First-principles data

Calculations on Ga<sub>2</sub>Zn<sub>5</sub>Cu<sub>5</sub>Ni<sub>3</sub> (space group P4mm, #99) with r2SCAN (remark: the magnetic order is undecided) yield a largest atomic moment of 0.06 μB, a magnetisation of 0.01 T, a size of the spin polarisation at Fermi level of 1 % and a lead of parallel spins over the best other order of 0.2 meV per magnetic atom. Calculations on Ca2CuN (space group Cmcm) with r2SCAN yield a density of 3.44 g/cm³, a cohesive energy of 3.78 eV/atom and a states at Fermi level of 0.117 per eV per atom. Calculations on a Ge<sub>4</sub>SiS<sub>6</sub>(201) slab (space group Cc, #9) with r²SCAN+rVV10 (remark: may be polar) yield a surface energy of 0.24 J/m2. With r2SCAN, we obtain for Tb3Pd4As4 (space group Immm) (remark: 4f moments left out) a net moment of 0.00 μB/atom. Calculations on Ir<sub>2</sub>Tb<sub>2</sub>Li (space group Immm, #71) with r²SCAN+rVV10 yield a density of 12.06 g/cm³, an energy above competing phases of -1 meV/atom and a states at Fermi level of 0.37 per eV per atom. Calculations on BeH<sub>2</sub> (space group Cmce, #64) with HSE06 yield a computed least direct gap of 4.81 eV. With HSE06+D3, we obtain for Cs2KSb (space group P63/mmc) a computed band gap of 0.91 eV. Experiment gives WMgO4 (wolframite, P2/c) a band gap of 4.06 eV (direct, optical absorption). With r²SCANh, we obtain for WMgO<sub>4</sub> (space group P-1, #2) a computed band gap of 4.29 eV. With a learned potential, harmonic, on a structure that the potential relaxed and DFT didn't, we obtain for Ba2SrIr2O9 (space group P63/mmc) a lowest optical phonon at Γ (negative if imaginary) by a learned potential of 38 cm⁻¹, a highest phonon at Γ without the LO shift by a learned potential of 776 cm⁻¹, a lowest phonon among the waves that double the cell (negative if imaginary) by a learned potential of 20 cm⁻¹, a most imaginary phonon (negative, or 0 if there is none) by a learned potential of 0 cm⁻¹, a top of the phonon spectrum by a learned potential of 776 cm⁻¹ and a mean phonon frequency by a learned potential of 314 cm⁻¹. With r2SCAN, we obtain for Sc6Fe16Ga7Ge (space group Fm-3m) a volume of 14.8 Å³/atom. With r2SCAN, we obtain for In2GaAl2O6N (space group P63mc) a bulk modulus of 203 GPa. Calculations on K₃BaPr₄CuSeS₈ (space group Pmm2, #25) with r²SCAN+rVV10 yield a density of 3.91 g/cm³ and an energy above competing phases of 72 meV/atom.